Calculated properties

Within LDA, AlNbO4 (P2/c) (remark: doubtful: it includes the strain energy of another functional's geometry) is found to have an E_f of -3.3 eV atom⁻¹.

hexagonal Al3 Ga1 Pd2 Sc3 (P-6) was studied in PBEsol, where its E_f equals -0.8 eV atom⁻¹.

Within LAK, orthorhombic Ba1 Ir1 O2 (Cmcm) (remark: doubtful: it includes the strain energy of another functional's geometry) is found to have an E_f of -1.8 eV atom⁻¹.

Within rev-vdW-DF2, AlIn5Ga2Te2Se6 (Pm) is found to have an E_f of -0.4 eV atom⁻¹.

Within HSE06, orthorhombic Cd1 Se2 Tl2 (Pbam) is found to have an E_f of -0.4 eV atom⁻¹.

Within TM, Ag8Cu (P-1) (remark: doubtful: it includes the strain energy of another functional's geometry) is found to have an E_f of 0.0 eV atom⁻¹.

monoclinic Au1 Br3 Cl1 Na5 (Cm) was studied in SCAN (remark: doubtful: it includes the strain energy of another functional's geometry), where its E_f equals -1.6 eV atom⁻¹.

HfZrVSe6 (R3) was studied in MS-B86bl (remark: doubtful: it includes the strain energy of another functional's geometry), where its E_f equals -1.0 eV atom⁻¹.